Calculated properties

Within EAM (force field), W2Mo (001) (Fmmm, orthorhombic) (film thickness 13.5 Å) is found to have a surface energy of 2.7 J/m2.

The (110) surface of Ti4AgCu (P4/mmm) (6.2 Å film) was studied in MACE-MPA-0 (machine-learned potential), where its surface energy equals 1.6 J/m2.

NiAs-type chromium antimonide (10-10) (film thickness 13.7 Å) was studied in PET-OMat-S (machine-learned potential), where its surface energy equals 0.9 J/m2.

Within MACE-MPA-0 (machine-learned potential), the (110) surface of TiCo2Al2 (I4mm) (7.9 Å film) is found to have a surface energy of 1.8 J/m2.

cubic tantalum carbide (110) (film thickness 15.7 Å) was studied in LDA (remark: doubtful: it includes the strain energy of another functional's geometry), where its surface energy equals 3.9 J/m2. In experiments on TaC (phase not stated), the mean surface energy is 1.29 J/m² (1373 K).

Within PBE, the (010) surface of AlIn5As6 (Cm) (6.4 Å film) (remark: doubtful: it includes the strain energy of another functional's geometry) is found to have a surface energy of 0.5 J/m2.

Within LDA, CdHgZnTe3 (100) (Imm2, orthorhombic) (film thickness 9.0 Å) (remark: doubtful: it includes the strain energy of another functional's geometry) is found to have a surface energy of 0.3 J/m2.

Within MACE-MPA-0 (machine-learned potential), VCo2NiSi2 (010) (P21/m, monoclinic) (film thickness 3.5 Å) is found to have a surface energy of 2.1 J/m2.

Within PET-OMat-S (machine-learned potential), MoNiSi (110) (F-43m, cubic) (film thickness 5.9 Å) is found to have a surface energy of 1.7 J/m2.

Ge2BiSbTe5 (010) (Cm, monoclinic) (film thickness 12.3 Å) was studied in r2SCAN (remark: doubtful: it includes the strain energy of another functional's geometry), where its surface energy equals 0.1 J/m2.

Within r2SCAN, α-sodium aluminate (11-20) (film thickness 4.3 Å) is found to have a surface energy of 1.8 J/m2.

Within PBE+D3, lanthanum hexaboride (110) (Pm-3m, cubic) (film thickness 14.7 Å) (remark: doubtful: it includes the strain energy of another functional's geometry) is found to have a surface energy of 3.1 J/m2.

VTaC2 (110) (P4/mmm, tetragonal) (film thickness 8.7 Å) was studied in PET-OMat-S (machine-learned potential), where its surface energy equals 1.1 J/m2.

The (11-20) surface of Cd2HgS2Se (P3m1) (8.5 Å film) was studied in PBE, where its surface energy equals 0.2 J/m2.

Within MACE-MPA-0 (machine-learned potential), the (010) surface of VMnB2 (Amm2) (4.5 Å film) is found to have a surface energy of 3.2 J/m2.

Within SevenNet-l3i5 (machine-learned potential), the (100) surface of LiFeAs (P4/nmm) (7.6 Å film) is found to have a surface energy of 0.8 J/m2.

HfSiC2 (11-20) (R3m, rhombohedral) (film thickness 6.6 Å) was studied in PBE, where its surface energy equals 1.5 J/m2.

Within PBE, aluminum arsenide (110) (film thickness 22.3 Å) is found to have a surface energy of 0.7 J/m2.

lanthanum yttrium oxide (11-20) (P3m1, trigonal) (film thickness 5.7 Å) was studied in PET-OMat-S (machine-learned potential), where its surface energy equals 1.1 J/m2.

The (11-20) surface of CdHgSeTe (P3m1) (11.4 Å film) was studied in PBE, where its surface energy equals 0.1 J/m2.

Within MACE-MPA-0 (machine-learned potential), yttrium niobate (001) (P2/c, monoclinic) (film thickness 10.6 Å) is found to have a surface energy of 0.8 J/m2.

β-NaFeO2-type magnesium silicon nitride (100) (film thickness 13.2 Å) was studied in PBE+D3 (remark: doubtful: it includes the strain energy of another functional's geometry), where its surface energy equals 2.4 J/m2.

The (11-20) surface of TiCuSb (P63/mmc) (9.0 Å film) was studied in PBE, where its surface energy equals 0.7 J/m2.

CuAl4 (001) (I4/m, tetragonal) (film thickness 7.9 Å) was studied in EAM (force field), where its surface energy equals 1.1 J/m2.